We ran r2SCAN meta-GGA on Cu₄Ge (space group I4/m, #87) and found that its phonon energy at which the cumulative resistivity at 77 K reaches 50% of its total is 14 meV.
We ran r2SCAN + spin-orbit coupling on holes in Pt2In2O7 (space group Fd-3m) and found that its thermopower S with 1e+18 carriers/cm³ at 900 K is 795 μV/K, its thermopower S with 1e+19 carriers/cm³ at 900 K is 596 μV/K, its thermopower S with 1e+20 carriers/cm³ at 900 K is 400 μV/K and its thermopower S with 1e+21 carriers/cm³ at 900 K is 215 μV/K.
When Mg3Ir3Si8 (space group F-43m) is calculated with r2SCAN meta-GGA, the phonon cutoff frequency is 453 cm⁻¹, the average phonon wavenumber is 246 cm⁻¹, the Debye temperature from the mean phonon frequency is 472 K, the largest phonon DOS gap is 31 cm⁻¹, the zero-point energy (ZPE) is 45.7 meV/atom and the specific heat at constant volume at 298 K is 0.350 J/(g K).
When layered perovskite calcium pyroniobate (space group P2₁, #4) is calculated with r2SCAN meta-GGA, the Fröhlich α (electrons) is 4.25, the electron polaron binding energy E_p is 314 meV and the effective longitudinal optical phonon frequency is 71 meV.
When ytterbium thioaluminate (space group Cccm, #66) (at 600 K) is calculated with r2SCAN meta-GGA, the third-order anharmonic force in classically sampled thermal configurations as a percent of the harmonic force is 23, the 4ph percentage of the scattering rate of heat-carrying modes is 17 and the percentage of lattice thermal conductivity from wave-like tunnelling is 14.
We ran r2SCAN+rVV10 on 6R-tantalum(IV) sulfide and found that its magnetisation μ_0M is 0.049 T and its spin polarisation P(E_F) is -33 %.
We ran HSE06 + spin-orbit coupling on n-type conduction in Bi₃(TeO₆)(BO₃) (space group P6₃, #173) and found that its thermopower S with 1e+18 carriers/cm³ at 300 K is -505 μV/K, its thermopower S with 1e+19 carriers/cm³ at 300 K is -309 μV/K, its thermopower S with 1e+20 carriers/cm³ at 300 K is -133 μV/K and its thermopower S with 1e+21 carriers/cm³ at 300 K is -25 μV/K.
We ran r2SCAN meta-GGA on Sr6YAl(BO3)6 (space group R-3) (at 300 K) and found that its lattice thermal conductivity is 2.4 W/mK, its phonon thermal conductivity of the isotopically pure crystal is 2.4 W/mK, its lattice thermal conductivity including grain-boundary scattering (100 nm grains) is 1.9 W/mK, its thermal diffusivity α (lattice only) is 1.1 mm²/s, its C_V per unit volume is 2.29 MJ/(m³ K) and its anharmonic linewidth/frequency (heat-capacity-weighted, %) is 2.3.